Computed values

CdZnSi2O6 (space group R3)
functional: MACE-MPA-0 (machine-learned potential)
average volume per atom: 10.7 Å³/atom